Crystal	Symmetry	Theory	Remark	Result
Cu4PtO5	Cccm	r2SCAN+U+rVV10	-	maximum local magnetic moment 0.63 μ_B; magnetic polarization J 0.00 T; FM stabilisation energy against the most favourable competing order -33 meV per magnetic atom
CdTi2Se4	C2/m	r2SCAN	the magnetic order is undecided	maximum local magnetic moment 0.80 μ_B; magnetic polarization J 0.15 T; magnitude of the spin polarization at the Fermi level 99 %; FM stabilisation energy against the most favourable competing order 1 meV per magnetic atom
Ni2NbO5	P2	r2SCAN+U	the magnetic order is undecided	maximum local magnetic moment 1.70 μ_B; magnetic polarization J 0.00 T; FM stabilisation energy against the most favourable competing order -70 meV per magnetic atom
Ti15MnC8	R3m	r2SCAN	the magnetic order is undecided	maximum local magnetic moment 2.87 μ_B; magnetic polarization J 0.00 T; magnitude of the spin polarization at the Fermi level 0.00 %; FM stabilisation energy against the most favourable competing order -1.9 meV per magnetic atom